Simulation summary

With RPBE//r2SCAN+rVV10, we obtain for the reaction Ta(NMe2)5 → Ta(NMe2)4* + NMe2* (dissociative adsorption) on bare Ru(0001) (1.01 nm² cell) (remark: r2SCAN+rVV10 missed its lab check on barriers; crowded by its periodic images; other bonds change too) a ΔE‡_rev of 0.63 eV.
Calculations on vacant O site near the boundary between non-crystalline Al₂O₃ and non-crystalline InGaZnO₄ (2.5 Å into the amorphous InGaZnO4 from interface 2, total charge +2, reaction: H in the O vacancy + H on a nearby anion → the vacancy + H2) with HISS (remark: one path at one site in one model; an end point may not be fully relaxed; not checked against measurements) yield an energy of the transition state relative to the final state of 0.65 eV.
With LC-ωPBE, we obtain for a Si dangling bond (backed by two O and one Ge) near the interface of SiO2 on Ge(001) (1.1 Å into the amorphous SiO2 from interface 2, total charge 0, reaction: Si• + H2O → Si-OH + H) (remark: one path at one site in one model; the bonds that change differ from those named; the released atom ends up bonded, not free; an end point may not be fully relaxed; more than one step, with one saddle converged; the path dips below its end; not checked against measurements) an energy of the transition state relative to the final state of 1.04 eV.
With LC-ωPBE, we obtain for Si dangling bond (Ge, O, Si back bonds) near the interface in HfO₂/SiO₂/Si₀.₇₅Ge₀.₂₅(001) strained to match Si (0.6 Å into the Si0.75Ge0.25 from interface 1, the upper (001) face of Si0.75Ge0.25 against SiO2, total charge 0, reaction: Si• + HF → Si-F + H) (remark: one path at one site in one model; the released atom ends up bonded, not free; an end point may not be fully relaxed; not checked against measurements) an energy of the transition state relative to the final state of 2.17 eV.